First-principles data

Ga8ZrC7 (R-3m, no. 166) was studied in r²SCAN, where its formation energy from the elements equals 0.26 eV atom⁻¹.
ZnAg2GeTe4 (I-4, no. 82) was studied in HSE06+D3, where its formation energy from the elements equals -0.18 eV atom⁻¹.
ZrTe3 (P21/m, no. 11) was studied in rev-vdW-DF2, where its formation energy from the elements equals -0.72 eV atom⁻¹.
Within GGA-PBEsol, Hf4C3N (R-3m, no. 166) is found to have a formation energy from the elements of -1.26 eV atom⁻¹.
Within r²SCAN+rVV10, Cd3PCl3 (P-3m1, no. 164) is found to have a formation energy from the elements of -0.97 eV atom⁻¹.
Pr3Si2 (P4/mbm, no. 127) was studied in r²SCAN, where its formation energy from the elements equals -0.69 eV atom⁻¹.
Within r²SCAN+D4, La4Ir2Cl (R-3m) is found to have a formation energy from the elements of -1.14 eV atom⁻¹.
Bi2Sr2Te5 (P-3m1, no. 164) was studied in rev-vdW-DF2, where its formation energy from the elements equals -0.89 eV atom⁻¹.
GaRuO4 (I41md) was studied in r²SCAN, where its formation energy from the elements equals -1.47 eV atom⁻¹.
MgCu24Ba7O32 (Fmm2, no. 42) was studied in HSE, where its formation energy from the elements equals -1.19 eV atom⁻¹.
Within GGA-PBEsol, ZnCu6Ge (P-6m2, no. 187) is found to have a formation energy from the elements of -0.06 eV atom⁻¹.
Within HSE06+D3, AlBiS3 (Ama2, no. 40) is found to have a formation energy from the elements of -0.76 eV atom⁻¹.
Within r²SCAN+rVV10, Pt5Pr (P6/mmm, no. 191) is found to have a formation energy from the elements of -0.75 eV atom⁻¹.
Within r²SCAN+rVV10, LaMg3Sb3 (P63/mmc) is found to have a formation energy from the elements of -0.77 eV atom⁻¹.
Within r²SCAN, Cu2GeSe4 (I-42m) is found to have a formation energy from the elements of -0.22 eV atom⁻¹.
Al3BC (P63/mmc, no. 194) was studied in r²SCAN, where its formation energy from the elements equals -0.20 eV atom⁻¹.
Nb2Cu (I4/mmm) was studied in r²SCAN, where its formation energy from the elements equals 0.17 eV atom⁻¹.
Within r²SCAN, rock-salt LaP is found to have a formation energy from the elements of -1.82 eV atom⁻¹. Experimentally, it has a formation enthalpy of -72.2 kcal/mol (NaCl type).
Pb31MnSe32 (Pm-3m) was studied in r²SCAN+rVV10, where its formation energy from the elements equals -0.67 eV atom⁻¹.
Cs2SiP2 (Ibam, no. 72) was studied in HSE, where its formation energy from the elements equals -0.55 eV atom⁻¹.
Within r²SCAN, C14 HfAl2 (P63/mmc) is found to have a formation energy from the elements of -0.52 eV atom⁻¹.
Within r²SCAN+rVV10, thortveitite (Sc2Si2O7) (C2/m) is found to have a formation energy from the elements of -3.49 eV atom⁻¹.
Within r²SCAN, GaMg3Ba (I4mm, no. 107) is found to have a formation energy from the elements of -0.19 eV atom⁻¹.
Within r²SCAN, La2ZrN3 (P-3m1) is found to have a formation energy from the elements of -1.63 eV atom⁻¹.
Within r²SCAN, InNi2Th (Pmma, no. 51) is found to have a formation energy from the elements of -0.45 eV atom⁻¹.
Sn3Hg8Ba3 (Immm, no. 71) was studied in r²SCAN, where its formation energy from the elements equals -0.44 eV atom⁻¹.
KSb2Se4 (P-1) was studied in r²SCAN+rVV10, where its formation energy from the elements equals -0.57 eV atom⁻¹.
Within r²SCAN, BaLiSb (P4/nmm, no. 129) is found to have a formation energy from the elements of -1.15 eV atom⁻¹.
NaSbClF3 (Pbca, no. 61) was studied in r²SCAN, where its formation energy from the elements equals -2.36 eV atom⁻¹.
Cd3Cs2Te4 (Ibam, no. 72) was studied in GGA-PBEsol, where its formation energy from the elements equals -0.69 eV atom⁻¹.
In2Sc4O (I4/mmm, no. 139) was studied in r²SCAN, where its formation energy from the elements equals -1.26 eV atom⁻¹.
Sb3Te4 (R-3m) was studied in r²SCAN+D4, where its formation energy from the elements equals -0.05 eV atom⁻¹.